{"compound": "Na2AgTlBr2Cl4", "space_group": "P1", "method": "r²SCAN", "orientationally averaged effective hole mass (harmonic average) [m_e]": 1.445, "maximum phonon frequency at Γ (simulation cell) [cm-1]": 213.6, "mixing enthalpy with respect to R3 Na2AgTlCl6 and R3 Na2AgTlBr6 [meV atom⁻¹]": 2.688}
{"compound": "Ti2Ir2BiSb", "space_group": "P-4m2", "method": "optB88-vdW", "orientationally averaged effective hole mass (harmonic average) [m_e]": 0.467}